Computed values

Ru6PdPt6Au8 (space group C2/m, monoclinic) / r2SCAN / ΔH_f 0.0 eV atom⁻¹
LiAlW2N4 (space group Pnnm, orthorhombic) / r2SCAN / ΔH_f -1.0 eV atom⁻¹